Formula & Space group & System & Method & Remark & Result \\
\hline
Pt3Au & C2/m & Cd substituting for Au, 1 in 9 & SG4 & - & electronic density of states near the Fermi level (within about 0.4 eV) 1.133 states/eV per atom \\
PtNiCu3 & C2, #5 & Fe atom occupying a Ni lattice site (Fe_Ni), 1 out of 7 & PBEsol & - & electronic density of states near the Fermi level (within about 0.4 eV) 0.830 states/eV per atom; spin polarization near the Fermi level -15.39 %; total spin magnetic moment of the cell 4.138 μB; maximum spin magnetic moment on a single atom 2.983 μB \\
BaIr2In9 & P6/mmm, #191 & Sn atom occupying an In lattice site (Sn_In) (10-fold site), 1 out of 18 & r2SCAN+SOC & - & electronic density of states near the Fermi level (within about 0.4 eV) 0.252 states/eV per atom \\
Ir2PtAl3 & P4/mmm, #123 & - & r2SCAN-L & - & electronic density of states near the Fermi level (within about 0.4 eV) 0.212 states/eV per atom \\
Ti2AlC & R-3m & - & vdW-DF-C09 & - & electronic density of states near the Fermi level (within about 0.4 eV) 0.444 states/eV per atom \\
rock salt CdSe & - & Nb atom occupying a Cd lattice site (Nb_Cd), 1 out of 16 & PBEsol & - & electronic density of states near the Fermi level (within about 0.4 eV) 0.281 states/eV per atom \\
Co3Sn7 & Im-3m, #229 & neutral Co-site vacancy (V_Co), 40-site supercell & PBEsol & - & electronic density of states near the Fermi level (within about 0.4 eV) 0.507 states/eV per atom \\
Co6LiZnGa4 & I4/mmm, #139 & - & HSE06 & - & electronic density of states near the Fermi level (within about 0.4 eV) 0.284 states/eV per atom; enthalpy of mixing ΔH_mix from the P4/mmm end members Co3ZnGa2 and Co3LiGa2 93.62 meV atom⁻¹ \\
MgHf2Pd9 & P4/mmm, #123 & - & r2SCAN & - & electronic density of states near the Fermi level (within about 0.4 eV) 0.487 states/eV per atom \\
LaPdZnGe2 & I-4m2, #119 & neutral Zn antisite on the Pd site (Zn_Pd), 25-site supercell & rev-vdW-DF2 & doubtful: the average over energy may be far from the value at the Fermi level itself, and can even change the other way & electronic density of states near the Fermi level (within about 0.4 eV) 0.260 states/eV per atom \\
NbWS2Te2 & - & neutral W-site vacancy (V_W) in a sheet, 36-site supercell & HSE06 & - & electronic density of states near the Fermi level (within about 0.4 eV) 0.276 states/eV per atom \\
Sc6Si2Te3Se & P-1 & neutral Te vacancy (site 1 of 2), 36-atom cell & rev-vdW-DF2 & - & electronic density of states near the Fermi level (within about 0.4 eV) 0.446 states/eV per atom \\
ScRh2CoB & P4/mmm, #123 & Mn atom occupying a Rh lattice site (Mn_Rh), 1 out of 12 & PBEsol & - & electronic density of states near the Fermi level (within about 0.4 eV) 0.576 states/eV per atom; spin polarization near the Fermi level -38.65 %; total spin magnetic moment of the cell 7.622 μB; maximum spin magnetic moment on a single atom 2.219 μB \\
MgYAu2 & P63/mmc, #194 & In atom occupying a Mg lattice site (In_Mg), 1 out of 8 & r2SCAN+rVV10 & - & electronic density of states near the Fermi level (within about 0.4 eV) 0.490 states/eV per atom \\
TaMn2Ga & Fm-3m & - & LDA & - & electronic density of states near the Fermi level (within about 0.4 eV) 0.915 states/eV per atom; spin polarization near the Fermi level -64.63 %; maximum spin magnetic moment on a single atom 1.131 μB \\
Y6As2PS3 & P-1 & Se substituting for S (site 2 of 2), 1 in 9 & r2SCAN & - & electronic density of states near the Fermi level (within about 0.4 eV) 0.301 states/eV per atom \\
Ta2NbMo8 & C2/m & - & r2SCAN+SOC & - & electronic density of states near the Fermi level (within about 0.4 eV) 0.497 states/eV per atom \\
NbSi7C8 & P-4m2, #115 & - & PBEsol & - & electronic density of states near the Fermi level (within about 0.4 eV) 0.260 states/eV per atom \\
Ca3Ni2Ga3 & P-1 & - & r2SCAN-L & - & electronic density of states near the Fermi level (within about 0.4 eV) 0.513 states/eV per atom \\
UAuSb2 & P4/nmm, #129 & - & r2SCAN-L & - & electronic density of states near the Fermi level (within about 0.4 eV) 0.860 states/eV per atom; maximum spin magnetic moment on a single atom 2.509 μB \\
Nb8B4Sn2SeS & Imm2 & - & r2SCAN & doubtful: the average over energy may be far from the value at the Fermi level itself, and can even change the other way & electronic density of states near the Fermi level (within about 0.4 eV) 0.384 states/eV per atom \\
La3Ru2Sn7 & P2/m, #10 & Pb atom occupying a Sn lattice site (Pb_Sn) (site 3 of 4), 1 out of 14 & rMS-RPBEl & - & electronic density of states near the Fermi level (within about 0.4 eV) 0.619 states/eV per atom \\
CaCu6Sb4 & P3, #143 & neutral interstitial Sb (Sb_i), 33-site supercell & r2SCAN & - & electronic density of states near the Fermi level (within about 0.4 eV) 0.360 states/eV per atom \\
Zr2IrNi3Si4 & P-4m2, #115 & - & vdW-DF-cx & - & electronic density of states near the Fermi level (within about 0.4 eV) 0.423 states/eV per atom \\
YScB4 & P6/mmm, #191 & Hf atom occupying an Y lattice site (Hf_Y), 1 out of 9 & r2SCAN+rVV10 & - & electronic density of states near the Fermi level (within about 0.4 eV) 0.279 states/eV per atom \\
TaNbMo4P6 & P-6m2 & As substituting for P (next to 3 Mo and 3 Ta), 1 in 18 & r2SCAN & - & electronic density of states near the Fermi level (within about 0.4 eV) 0.432 states/eV per atom \\
HfRuGe & Cc, #9 & As atom occupying a Ge lattice site (As_Ge) (next to 3 Hf and 6 Ru), 1 out of 12 & BEEF-vdW & - & electronic density of states near the Fermi level (within about 0.4 eV) 0.374 states/eV per atom \\
Y3PtAuAgIn3 & P3, #143 & neutral interstitial Pt (Pt_i), 27-site supercell & r2SCAN+D3(BJ)-ATM & - & electronic density of states near the Fermi level (within about 0.4 eV) 0.384 states/eV per atom \\
Fe2Al3 & I4/mmm, #139 & neutral Al antisite on the Fe site (Al_Fe), 25-site supercell & PBEsol & - & electronic density of states near the Fermi level (within about 0.4 eV) 0.608 states/eV per atom; total spin magnetic moment of the cell 0.000 μB; maximum spin magnetic moment on a single atom 0.000 μB \\
Sr2Zn3Ga4Si & P-4m2, #115 & - & optB88-vdW & - & electronic density of states near the Fermi level (within about 0.4 eV) 0.322 states/eV per atom \\
Sc10Sn3Sb3 & P31m, #157 & - & mBEEF & - & electronic density of states near the Fermi level (within about 0.4 eV) 0.759 states/eV per atom \\
La5Pd2Ga & Fmmm & - & MS0 & doubtful: the average over energy may be far from the value at the Fermi level itself, and can even change the other way & electronic density of states near the Fermi level (within about 0.4 eV) 1.022 states/eV per atom \\